First-principles data

- hexagonal Hg [P6/mmm]: r²SCAN plasma frequency 4.34 eV, Fermi velocity vF (rms) 11.4 ×10⁵ m/s, λ × ρ0 31.1 ×10⁻¹⁶ Ω m², lowest plasma frequency ωp 3.48 eV, highest plasma frequency ωp in any direction 4.72 eV, ρλ product along the best axis 27.7 ×10⁻¹⁶ Ω m²